Calculated properties

formula & system & theory & result \\
\hline
gaseous Si(NMe2)2(NEtMe) & name: bis(dimethylamido)(ethylmethylamido)silicon & ωB97M-V//ωB97X-D3(BJ) & proportion of Si 3p character in the vertically ionised molecular orbital 37 %; proportion of N 2p character in the vertically ionised molecular orbital 28 %; proportion of Si 3s character in the vertically ionised molecular orbital 18 %; proportion of C 2p character in the vertically ionised molecular orbital 5 %; proportion of H 1s character in the vertically ionised molecular orbital 5 %; residual weight of the vertically ionized orbital after projecting out the occupied free-atom shells 4 % \\
gaseous AlH2(SiH3) & name: dihydrido(silyl)aluminium & ωB97M-V//ωB97X-D3(BJ) & proportion of Si 3p character in the vertically ionised molecular orbital 42 %; proportion of H 1s character in the vertically ionised molecular orbital 29 %; proportion of Al 3p character in the vertically ionised molecular orbital 20 %; residual weight of the vertically ionized orbital after projecting out the occupied free-atom shells 6 %; RMS radius of the vertically ionized orbital 1.9 Å \\
gaseous SiF(NMe2)2 & name: bis(dimethylamido)fluorosilicon & ωB97M-V//ωB97X-D3(BJ) & proportion of Si 3p character in the vertically ionised molecular orbital 35 %; proportion of Si 3s character in the vertically ionised molecular orbital 22 %; proportion of N 2p character in the vertically ionised molecular orbital 22 %; proportion of F 2p character in the vertically ionised molecular orbital 5 %; proportion of C 2p character in the vertically ionised molecular orbital 4 %; proportion of H 1s character in the vertically ionised molecular orbital 4 % \\
gaseous AlMe2(SiH3) & name: dimethyl(silyl)aluminium & ωB97M-V//ωB97X-D3(BJ) & proportion of Si 3p character in the vertically ionised molecular orbital 42 %; proportion of C 2p character in the vertically ionised molecular orbital 22 %; proportion of Al 3p character in the vertically ionised molecular orbital 14 %; proportion of H 1s character in the vertically ionised molecular orbital 12 %; residual weight of the vertically ionized orbital after projecting out the occupied free-atom shells 4 %; RMS radius of the vertically ionized orbital 2.1 Å \\
gaseous SiMe2(SH) & name: dimethyl(sulfanyl)silicon & ωB97M-V//ωB97X-D3(BJ) & proportion of Si 3p character in the vertically ionised molecular orbital 52 %; proportion of S 3p character in the vertically ionised molecular orbital 16 %; proportion of Si 3s character in the vertically ionised molecular orbital 14 %; proportion of H 1s character in the vertically ionised molecular orbital 6 %; proportion of C 2p character in the vertically ionised molecular orbital 6 %; RMS radius of the vertically ionized orbital 1.9 Å \\
gaseous Ta(SiH3)F4 & name: tetrafluoro(silyl)tantalum & ωB97M-V//ωB97X-D3(BJ) & proportion of Si 3p character in the vertically ionised molecular orbital 43 %; proportion of Ta 5d character in the vertically ionised molecular orbital 25 %; proportion of H 1s character in the vertically ionised molecular orbital 10 %; proportion of Ta 6s character in the vertically ionised molecular orbital 8 %; proportion of F 2p character in the vertically ionised molecular orbital 7 %; residual weight of the vertically ionized orbital after projecting out the occupied free-atom shells 6 % \\
gaseous SiCl2(SH) & name: dichloro(sulfanyl)silicon & ωB97M-V//ωB97X-D3(BJ) & proportion of Si 3p character in the vertically ionised molecular orbital 31 %; proportion of Si 3s character in the vertically ionised molecular orbital 23 %; proportion of Cl 3p character in the vertically ionised molecular orbital 22 %; proportion of S 3p character in the vertically ionised molecular orbital 19 %; residual weight of the vertically ionized orbital after projecting out the occupied free-atom shells 5 %; RMS radius of the vertically ionized orbital 1.9 Å \\
gaseous SiEtCl & name: chloro(ethyl)silicon & ωB97M-V//ωB97X-D3(BJ) & proportion of Si 3p character in the vertically ionised molecular orbital 36 %; proportion of Si 3s character in the vertically ionised molecular orbital 22 %; proportion of C 2p character in the vertically ionised molecular orbital 19 %; proportion of Cl 3p character in the vertically ionised molecular orbital 13 %; proportion of H 1s character in the vertically ionised molecular orbital 5 %; RMS radius of the vertically ionized orbital 1.8 Å \\
gaseous SiH(NCO) & name: hydrido(isocyanato)silicon & ωB97M-V//ωB97X-D3(BJ) & proportion of Si 3p character in the vertically ionised molecular orbital 40 %; proportion of Si 3s character in the vertically ionised molecular orbital 23 %; proportion of H 1s character in the vertically ionised molecular orbital 14 %; proportion of N 2p character in the vertically ionised molecular orbital 10 %; proportion of O 2p character in the vertically ionised molecular orbital 6 %; RMS radius of the vertically ionized orbital 1.9 Å \\
gaseous SiPhF2 & name: difluoro(phenyl)silicon & ωB97M-V//ωB97X-D3(BJ) & proportion of Si 3p character in the vertically ionised molecular orbital 39 %; proportion of Si 3s character in the vertically ionised molecular orbital 22 %; proportion of C 2p character in the vertically ionised molecular orbital 19 %; proportion of F 2p character in the vertically ionised molecular orbital 11 %; residual weight of the vertically ionized orbital after projecting out the occupied free-atom shells 5 %; RMS radius of the vertically ionized orbital 1.9 Å \\
gaseous Si2H4 & name: disilene & ωB97M-V//ωB97X-D3(BJ) & proportion of Si 3p character in the vertically ionised molecular orbital 95 %; residual weight of the vertically ionized orbital after projecting out the occupied free-atom shells 5 %; RMS radius of the vertically ionized orbital 1.8 Å \\
gaseous SiH(NH2)2 & name: diamidohydridosilicon & ωB97M-V//ωB97X-D3(BJ) & proportion of Si 3p character in the vertically ionised molecular orbital 48 %; proportion of N 2p character in the vertically ionised molecular orbital 20 %; proportion of Si 3s character in the vertically ionised molecular orbital 16 %; proportion of H 1s character in the vertically ionised molecular orbital 10 %; residual weight of the vertically ionized orbital after projecting out the occupied free-atom shells 4 %; RMS radius of the vertically ionized orbital 1.7 Å \\
gaseous SiCl2Br & name: bromodichlorosilyl radical & ωB97M-V//ωB97X-D3(BJ) & proportion of Si 3p character in the vertically ionised molecular orbital 30 %; proportion of Si 3s character in the vertically ionised molecular orbital 24 %; proportion of Cl 3p character in the vertically ionised molecular orbital 24 %; proportion of Br 4p character in the vertically ionised molecular orbital 16 %; residual weight of the vertically ionized orbital after projecting out the occupied free-atom shells 5 %; RMS radius of the vertically ionized orbital 1.9 Å \\
gaseous SiEtF2 & name: ethyldifluorosilicon & ωB97M-V//ωB97X-D3(BJ) & proportion of Si 3p character in the vertically ionised molecular orbital 44 %; proportion of Si 3s character in the vertically ionised molecular orbital 21 %; proportion of C 2p character in the vertically ionised molecular orbital 14 %; proportion of F 2p character in the vertically ionised molecular orbital 12 %; residual weight of the vertically ionized orbital after projecting out the occupied free-atom shells 5 %; RMS radius of the vertically ionized orbital 1.7 Å \\
gaseous Si(NEt2) & name: (diethylamido)silicon & ωB97M-V//ωB97X-D3(BJ) & proportion of Si 3p character in the vertically ionised molecular orbital 95 %; RMS radius of the vertically ionized orbital 1.8 Å \\
gaseous SiMe(NEt2) & name: (diethylamido)(methyl)silicon & ωB97M-V//ωB97X-D3(BJ) & proportion of Si 3p character in the vertically ionised molecular orbital 47 %; proportion of Si 3s character in the vertically ionised molecular orbital 28 %; proportion of C 2p character in the vertically ionised molecular orbital 14 %; proportion of H 1s character in the vertically ionised molecular orbital 4 %; RMS radius of the vertically ionized orbital 1.7 Å \\
gaseous Hf(SiMe3)(OMe)3 & name: trimethoxo(trimethylsilyl)hafnium & ωB97M-V//ωB97X-D3(BJ) & proportion of Si 3p character in the vertically ionised molecular orbital 43 %; proportion of Hf 5d character in the vertically ionised molecular orbital 17 %; proportion of C 2p character in the vertically ionised molecular orbital 11 %; proportion of Hf 6s character in the vertically ionised molecular orbital 10 %; proportion of H 1s character in the vertically ionised molecular orbital 8 %; residual weight of the vertically ionized orbital after projecting out the occupied free-atom shells 5 % \\
gaseous Sc(SiH3)3 & name: tris(silyl)scandium & ωB97M-V//ωB97X-D3(BJ) & proportion of Si 3p character in the vertically ionised molecular orbital 63 %; proportion of Sc 3d character in the vertically ionised molecular orbital 16 %; proportion of H 1s character in the vertically ionised molecular orbital 8 %; proportion of Si 3s character in the vertically ionised molecular orbital 6 %; residual weight of the vertically ionized orbital after projecting out the occupied free-atom shells 5 %; RMS radius of the vertically ionized orbital 2.3 Å \\
gaseous SiF2(SH) & name: difluoro(sulfanyl)silicon & ωB97M-V//ωB97X-D3(BJ) & proportion of Si 3p character in the vertically ionised molecular orbital 30 %; proportion of Si 3s character in the vertically ionised molecular orbital 29 %; proportion of S 3p character in the vertically ionised molecular orbital 23 %; proportion of F 2p character in the vertically ionised molecular orbital 12 %; residual weight of the vertically ionized orbital after projecting out the occupied free-atom shells 6 %; RMS radius of the vertically ionized orbital 1.8 Å \\
gaseous SiMe(CF3) & name: methyl(trifluoromethyl)silicon & ωB97M-V//ωB97X-D3(BJ) & proportion of Si 3p character in the vertically ionised molecular orbital 47 %; proportion of Si 3s character in the vertically ionised molecular orbital 24 %; proportion of C 2p character in the vertically ionised molecular orbital 12 %; proportion of F 2p character in the vertically ionised molecular orbital 6 %; proportion of H 1s character in the vertically ionised molecular orbital 4 %; residual weight of the vertically ionized orbital after projecting out the occupied free-atom shells 4 % \\
gaseous SiMe(NH2) & name: amido(methyl)silicon & ωB97M-V//ωB97X-D3(BJ) & proportion of Si 3p character in the vertically ionised molecular orbital 45 %; proportion of Si 3s character in the vertically ionised molecular orbital 29 %; proportion of C 2p character in the vertically ionised molecular orbital 13 %; proportion of H 1s character in the vertically ionised molecular orbital 6 %; RMS radius of the vertically ionized orbital 1.7 Å \\
gaseous SiHMe(OEt) & name: ethoxohydrido(methyl)silicon & ωB97M-V//ωB97X-D3(BJ) & proportion of Si 3p character in the vertically ionised molecular orbital 56 %; proportion of Si 3s character in the vertically ionised molecular orbital 14 %; proportion of O 2p character in the vertically ionised molecular orbital 12 %; proportion of H 1s character in the vertically ionised molecular orbital 9 %; proportion of C 2p character in the vertically ionised molecular orbital 4 %; residual weight of the vertically ionized orbital after projecting out the occupied free-atom shells 4 % \\
gaseous Si(iPr)F2 & name: difluoro(isopropyl)silicon & ωB97M-V//ωB97X-D3(BJ) & proportion of Si 3p character in the vertically ionised molecular orbital 42 %; proportion of Si 3s character in the vertically ionised molecular orbital 20 %; proportion of C 2p character in the vertically ionised molecular orbital 14 %; proportion of F 2p character in the vertically ionised molecular orbital 11 %; proportion of H 1s character in the vertically ionised molecular orbital 5 %; residual weight of the vertically ionized orbital after projecting out the occupied free-atom shells 6 % \\